Computed values

With PBEsol, we obtain for a (100)-oriented surface of intermetallic CoNiCu (P4/nmm, No. 129) (6.2 Å film) an electronic density of states near the Fermi level (within about 0.2 eV) of 0.871 states/eV per atom, a spin polarization near EF of -59.52 % and a max. atomic spin moment ms of 1.898 μ_B.